First-principles data

Task: estimate the r²SCAN result for K<sub>3</sub>In<sub>2</sub>Br<sub>5</sub> (space group I4/mmm, tetragonal).
Answer: lowest optical phonon at the zone centre (negative if imaginary) 11.79 cm⁻¹

Q: What does HSE06 give for RuAgZnSn (space group F-43m) (remark: doubtful: differences from other cells or methods may come from unequal k-meshes, smearings or other settings)?
A: The lowest optical phonon at the zone centre (negative if imaginary) is 104.0 cm⁻¹.

Task: estimate the HSE06 result for V<sub>4</sub>GaGe (space group P4/mmm, tetragonal) (-2% (001) biaxial strain).
Answer: lowest optical phonon at the zone centre (negative if imaginary) 142.1 cm⁻¹

Q: What does LDA give for Y<sub>2</sub>ZnGeO<sub>6</sub> (space group R3, rhombohedral)?
A: The lowest optical phonon at the zone centre (negative if imaginary) is 152.5 cm⁻¹.

Task: estimate the HSE06+D3 result for antimonselite (diantimony triselenide) (-2% (010) biaxial strain).
Answer: lowest optical phonon at the zone centre (negative if imaginary) 17.43 cm⁻¹

Task: estimate the HSE06 result for NaPt2S3 (space group R-3m).
Answer: lowest optical phonon at the zone centre (negative if imaginary) 57.54 cm⁻¹

Task: estimate the PBEsol result for AgSbS (space group C2/m, monoclinic).
Answer: lowest optical phonon at the zone centre (negative if imaginary) 24.70 cm⁻¹

Q: What does PET-OMat-S (machine-learned potential) give for Al<sub>4</sub>PAs<sub>2</sub>Sb (space group R3m, rhombohedral)?
A: The lowest optical phonon at the zone centre (negative if imaginary) is 47.24 cm⁻¹, the mean lattice thermal conductivity at 300 K is 26.77 W/(m K), the lattice thermal conductivity across the c axis at 300 K is 32.59 W/(m K), the lattice thermal conductivity along the c axis at 300 K is 15.15 W/(m K) and the mean lattice thermal conductivity at 300 K with a single isotope of each element is 27.02 W/(m K).

Q: What does PBEsol give for Ca<sub>3</sub>Sc<sub>2</sub>Os (space group P4/mmm, tetragonal)?
A: The lowest optical phonon at the zone centre (negative if imaginary) is 44.20 cm⁻¹.

Q: What does MEAM (force field) give for MoPt<sub>2</sub> (space group Immm, orthorhombic) (-1.5% strain along the [100] axis, no transverse cell relaxation)?
A: The lowest optical phonon at the zone centre (negative if imaginary) is 93.75 cm⁻¹.

Task: estimate the r²SCAN result for TiPtSi (space group F-43m, cubic) (under 4 GPa).
Answer: lowest optical phonon at the zone centre (negative if imaginary) 267.4 cm⁻¹, mean lattice thermal conductivity at 300 K 34.06 W/(m K) and mean lattice thermal conductivity at 300 K with a single isotope of each element 35.75 W/(m K)

Q: What does rigid-ion Morse (force field) give for Ca<sub>3</sub>Mn<sub>2</sub>O<sub>5</sub> (space group Immm, orthorhombic) (remark: doubtful: it relaxed to a cell whose proportions differ from the given one's by over 8%)?
A: The lowest optical phonon at the zone centre (negative if imaginary) is -163.4 cm⁻¹.

Task: estimate the HISS result for Sr<sub>2</sub>NiCuSb<sub>2</sub> (space group P-6m2, hexagonal).
Answer: lowest optical phonon at the zone centre (negative if imaginary) 62.24 cm⁻¹

Task: estimate the rVV10 result for GeSbTe3 (space group P21/m) (at 2 GPa).
Answer: lowest optical phonon at the zone centre (negative if imaginary) 38.72 cm⁻¹

Task: estimate the HSE06 result for molybdenum triselenide (MoSe<sub>3</sub>) (space group Imma, orthorhombic).
Answer: lowest optical phonon at the zone centre (negative if imaginary) -93.81 cm⁻¹

Q: What does PBEsol give for In<sub>2</sub>CuAu (space group Amm2, orthorhombic)?
A: The lowest optical phonon at the zone centre (negative if imaginary) is 49.65 cm⁻¹.